First-principles data

CaAgZn4 in F-43m, Sc substituting for Ca, 1 in 4 | WC (remark: doubtful: it includes the strain energy of another functional's geometry) | ΔE_sub -0.13 eV
NaCl-type scandium monosulfide, Nb substituting for Sc, 1 out of 16 | HSE06 | DOS near EF (about ±0.4 eV) 0.446 states/eV per atom
(110) Ge2SbTe4 surface in C2/m, 3.9 Å thick | HSE06 | work function 4.77 eV
La6PtSe5 in C2/m | PET-OMat-S (machine-learned potential) | incompressibility 64 GPa
CaTiF6 (calcium hexafluorotitanate) in Fm-3m, (001) face, 12.3 Å thick | LDA | EA 4.48 eV
WPd12In3 in P4/mmm, neutral Pd vacancy (site 3 of 5), 32-atom simulation cell, with respect to the elemental phases | r2SCAN | E_f 1.31 eV
ZrIrGa2 in Cmcm, Mo substituting for Zr, 1 out of 8 | PBEsol | DOS near EF (about ±0.4 eV) 0.397 states/eV per atom
LaRuSbO6 in P312, Bi substituting for Ru, 1 out of 6 | r2SCAN | ΔE_sub 0.62 eV
MgAg2SiS4 in I-42m | PBEsol | formation energy -0.65 eV per atom
(100) CdZn2SeTe2 surface in I-4m2, 4.3 Å thick | r2SCAN | ionization energy 5.46 eV
(001) Pd2InSb surface in P21/c, 9.2 Å thick | PBEsol | DOS near EF (about ±0.2 eV) 0.408 states/eV per atom
FeCoNi3Pt3 in C2/m | PBEsol+DMFT | largest long-lived d-shell local moment in the paramagnetic state 2.875 Bohr magnetons | maximum equal-time d-shell moment 3.039 Bohr magnetons
(110) Y2ScAg surface in P4/mmm, 9.9 Å thick | PBEsol | work function 3.05 eV
SrMgAl4 in P6/mmm | LDA (remark: doubtful: it includes the strain energy of another functional's geometry) | formation energy -0.15 eV per atom
BaAu3Tl3 in Pmmn | SevenNet-l3i5 (machine-learned potential) | Debye characteristic temperature from elastic data 84.51 K
YFBr2, neutral Y vacancy in a sheet, 36-atom simulation cell, with respect to the elemental phases | r²SCAN+rVV10 (remark: doubtful: it includes the strain energy of another functional's geometry) | E_f 12.81 eV
(010) Ag2CdSiS3Te surface in Cm, 15.7 Å thick | r2SCAN | EA 4.25 eV
(100) Al5NP3As surface in Imm2, 7.5 Å thick | PBEsol | γ_surf 0.88 J m-2
SbSeO, S substituting for Sb in a sheet, 1 in 10 | r2SCAN (remark: doubtful) | EA 4.35 eV
MnCo2InN in P2/m, Sn substituting for In, 1 out of 6 | HSE06 (remark: not the ground state) | largest local spin magnetic moment μ_spin 3.447 Bohr magnetons
(100) Ba2GaSnAs surface in P21/m, 22.6 Å thick | r2SCAN (remark: doubtful: the gap is so narrow that the bands may be crossed or inverted) | calculated electronic band gap 0.07 eV
Ti3Te, slab model of the (111) surface, thickness ≈ 7 Å, Zr substituted for the outermost Ti | WC | calculated electronic band gap 0.00 eV
Zn4C4PN7 in P1 | PET-OMAD-S (machine-learned potential) | S-wave velocity of the polycrystalline material 2.419 km/s | Debye characteristic temperature from elastic data 336.6 K
CsBiSTe in R3m, (11-20) surface, 8.7 Å film | PBEsol | γ_surf 0.25 J m-2